Simulation summary

- OH-covered m-HfO<sub>2</sub>(-111) with 2.3 nm⁻² on-top and 2.3 nm⁻² bridge-bonded OH, after one-for-one F-for-OH exchange of 3.1 OH nm⁻², reaction OH(surface) + HF(g) → F(surface) + H2O(g), in-plane supercell area: 1.31 nm2: r2SCAN+rVV10 (remark: not checked against measurements) average reaction energy from zero to this coverage -0.47 eV, mean ΔE<sub>rxn</sub> from 1.5 nm⁻² up to this coverage -0.37 eV
- Pd(110) surface carrying 2.3 adsorbed chlorine atoms per nm², with no termination before adsorption, reaction 1/2 Cl2(g) → Cl(surface), in-plane supercell area: 0.86 nm2: rev-vdW-DF2//r2SCAN+rVV10 (remark: r2SCAN+rVV10 missed its lab check; its electronic state is in doubt; r2SCAN+rVV10's magnetism here may be an artefact) average reaction energy from zero to this coverage -1.94 eV, mean ΔE<sub>rxn</sub> from 1.2 nm⁻² up to this coverage -1.92 eV
- initially bare Al(111), after adsorbing 3.6 Cl per nm², reaction HCl(g) → Cl(surface) + 1/2 H2(g), 0.83 nm² cell: RPBE//r2SCAN+rVV10 (remark: r2SCAN+rVV10 missed its lab check; a rebuilt layer, which a real surface needn't reach) average reaction energy from zero to this coverage -0.89 eV
- Si(100)(2×1)-H (one H atop each dimer atom) with 3.4 Br per nm² substituted for H, reaction H(surface) + 1/2 Br2(g) → Br(surface) + 1/2 H2(g), in-plane supercell area: 1.18 nm2: HSE06//r2SCAN+rVV10 (remark: r2SCAN+rVV10 missed its lab check on metals) average reaction energy from zero to this coverage -1.25 eV
- initially bare Ag(100), after adsorbing 12.0 Br per nm², reaction 1/2 Br2(g) → Br(surface), 1.33 nm² cell: rev-vdW-DF2//r2SCAN+rVV10 (remark: r2SCAN+rVV10 missed its lab check; a rebuilt layer, which a real surface needn't reach) average reaction energy from zero to this coverage -1.22 eV, mean ΔE<sub>rxn</sub> from 9.0 nm⁻² up to this coverage -0.93 eV
- β-Si<sub>3</sub>N<sub>4</sub>(10-10) after 0.8 exchange reactions per nm² on the bare surface, each replacing 2 N with 3 O, reaction 2 N(surface) + 3 H2O(g) → 3 O(surface) + 2 NH3(g), in-plane supercell area: 1.32 nm2: rev-vdW-DF2//r2SCAN+rVV10 (remark: not checked against measurements; a rebuilt layer, which a real surface needn't reach) average reaction energy from zero to this coverage -6.77 eV
- initially bare amorphous InGaZnO4, after replacing 1.7 O per nm² by 2 Br each, reaction O(surface) + Br2(g) → 2 Br(surface) + 1/2 O2(g), 1.16 nm² cell: r2SCAN+rVV10 (remark: not checked against measurements; one patch of a glass that a learned potential made) average reaction energy from zero to this coverage -1.76 eV
- hydroxyl-terminated anatase-phase TiO<sub>2</sub>(001) carrying 4.7 singly coordinated OH groups per nm², after 4.7 OH groups per nm² were each replaced by one F, reaction OH(surface) + 1/2 F2(g) → F(surface) + 1/2 O2(g) + 1/2 H2(g), in-plane supercell area: 1.28 nm2: RPBE//r2SCAN+rVV10 (remark: not checked against measurements) average reaction energy from zero to this coverage -0.80 eV
- hydroxylated α-Al<sub>2</sub>O<sub>3</sub>(0001) with 15.3 bridge-bonded OH per nm², in which 0.7 OH per nm² have been substituted by Cl, reaction OH(surface) + 1/2 Cl2(g) → Cl(surface) + 1/2 O2(g) + 1/2 H2(g), in-plane supercell area: 1.37 nm2: RPBE//r2SCAN+rVV10 (remark: not checked against measurements) average reaction energy from zero to this coverage 1.81 eV
- Cu(100) surface carrying 1.0 adsorbed bromine atoms per nm², with no termination before adsorption, reaction Br(g) → Br(surface), in-plane supercell area: 1.01 nm2: r2SCAN+rVV10 (remark: this method missed its lab check) average reaction energy from zero to this coverage -3.54 eV
- AlN(10-10) slab with 4.3 HCl per nm² adsorbed on its originally bare surface, reaction HCl(g) → HCl(surface, split or whole), in-plane supercell area: 0.93 nm2: RPBE//r2SCAN+rVV10 (remark: not checked against measurements) average reaction energy from zero to this coverage -2.90 eV, mean ΔE<sub>rxn</sub> from 3.2 nm⁻² up to this coverage -2.91 eV